α-V2Mg2O7, -3% uniaxial strain along [010], other dimensions held | DFT (r2SCAN) | lowest zone-centre optic mode frequency (negative when imaginary) 113.9 cm⁻¹
Ga2In2AsSb3 (space group R-3m, No. 166) | DFT (LDA) | formation energy -0.01 eV per atom
NiBeMg5Se8 (space group Immm, No. 71) | DFT (r2SCAN) | volume 20.4 Å³ per atom
Zn2Cd4Se5Te (space group P3m1, No. 156) | DFT (r2SCAN) | volume 27.8 Å³ per atom
Bi2Lu6O (space group Fm-3m, No. 225) | MACE-MPA-0 (machine-learned potential) | lowest zone-centre optic mode frequency (negative when imaginary) 33.52 cm⁻¹
CdCaPH (space group R-3m, No. 166), on the lattice of CaZnPH | hybrid DFT (HSE06) | computed E_g 0.99 eV
PtPd4Mn (space group C2/m, No. 12), +3% biaxial strain in the (001) plane, other dimensions held | DFT-PBEsol | N(E) within ~0.4 eV of E_F 1.146 states/eV per atom | highest spin magnetic moment among all atomic sites 4.025 μB | strain energy per atom 34.40 meV per atom | avg. in-plane stress (+ = tension) 11.48 GPa
Ta5Ti2 (space group R-3m, No. 166) | EAM (force field) (remark: without LO-TO splitting) | highest phonon wavenumber at q = 0 (without LO–TO splitting) 249 cm⁻¹
HfSc2PdCu2Zn3 (space group Amm2), +0.75% biaxial strain in the (001) plane | DFT (r2SCAN) | N(E) within ~0.2 eV of E_F 0.710 states/eV per atom | strain energy per atom 0.901 meV per atom | avg. in-plane stress (+ = tension) 0.898 GPa
Sb2Se2Te (space group R-3m), at 2 GPa | HSE06+D3 | computed E_g 0.49 eV
ordered Sn0.75Ge0.25O2 (space group Pmmm, No. 47), +0.5% biaxial strain in the (010) plane | DFT (r2SCAN) | maximum distance from O to its first-shell neighbors 2.129 Å | strain component in the direction normal to (010) -0.205 %
HgZnTe2 (space group P3m1) | DFT (LDA) | volume 29.9 Å³ per atom
ZnBr3 (space group C2, No. 5) | PET-OMat-S (machine-learned potential) | Voigt–Reuss–Hill shear modulus 3.03 GPa | aggregate Young's modulus Y (VRH) 7.09 GPa | Voigt-Reuss-Hill Poisson ratio ν_VRH 0.170 | speed of sound (longitudinal, polycrystalline) 1.514 km/s | polycrystalline shear wave velocity 0.954 km/s | Debye temperature derived from elastic moduli 92.94 K
B6P2AsSb3 (space group P3m1, No. 156) | hybrid DFT (HSE06) | formation energy 0.13 eV per atom
PtSe (space group R-3m, No. 166) | optB86b-vdW | volume 19.8 Å³ per atom
Cu5Ir (space group P4/mmm) | DFT (r2SCAN) | N(E) within ~0.2 eV of E_F 0.612 states/eV per atom
GaAlAu2O4 (space group R-3m, No. 166) | hybrid DFT (HSE06) | elastic stiffness constant C33 499.9 GPa | elastic stiffness constant C44 33.71 GPa | Voigt-Reuss-Hill Poisson ratio ν_VRH 0.332 | speed of sound (longitudinal, polycrystalline) 5.288 km/s | polycrystalline shear wave velocity 2.654 km/s | Debye temperature derived from elastic moduli 391.7 K
Co7W (space group Fm-3m, No. 225), +2% biaxial strain in the (001) plane, other dimensions held | DFT-PBEsol | N(E) within ~0.2 eV of E_F 1.015 states/eV per atom | electron spin polarization in an energy window around E_F -60.16 % | highest spin magnetic moment among all atomic sites 1.924 μB | magnetocrystalline anisotropy per atom (positive favours an easy axis over an easy plane) -0.023 meV per atom | MAE density (easy axis if positive) -0.330 MJ/m³ | orbital moment of the most magnetic element 0.056 μB
C2H6Cd (space group P2_1/c, No. 14), +4.5% shear strain between [010] and [100] | r2SCAN+D3(BJ) (remark: doubtful) | m_h* (harmonic average over directions) 1.358 m_0
C2H6Hg (space group P2_1/c, No. 14), on the lattice of C2H6Zn | HSE06+BSE | exciton binding energy (lowest direct state) 1.083 eV | first bright exciton energy E_X 4.355 eV | BSE refractive index at 589 nm 2.021
AuTlSe (space group P4/nmm, No. 129) | BEEF-vdW (remark: doubtful: it relaxed to a cell whose proportions differ from the given one's by over 8%) | volume 27.4 Å³ per atom
Fe2Rh8Zn2SnPb3 (space group I4/mmm) | HSE12s (remark: doubtful: the run may have ended in a false, metastable or unconverged electronic or spin state) | total magnetic moment per atom 0.56 μB per atom
CrNb3N3 (space group Immm, No. 71) | DFT (LDA) | formation energy -1.15 eV per atom
Cr3NiN (space group P-4m2) | DFT-PBEsol | N(E) within ~0.4 eV of E_F 1.238 states/eV per atom | Voigt–Reuss–Hill shear modulus 110.9 GPa | aggregate Young's modulus Y (VRH) 294.5 GPa | elastic stiffness constant C11 551.2 GPa | elastic stiffness constant C12 149.9 GPa | elastic stiffness constant C13 164.2 GPa